Simulation summary

At the DFT-r2SCAN level, Hf2Co3Ga4 (space group Fmmm, #69) shows an average volume per atom of 14 Å³ per atom.
At the DFT-r2SCAN level, TaRhCu (space group Ama2, #40) shows an elastic constant C11 of 367 GPa, an elastic constant C12 of 127 GPa, an elastic constant C13 of 141 GPa, an elastic constant C22 of 366 GPa, an elastic constant C23 of 164 GPa and an elastic constant C33 of 384 GPa.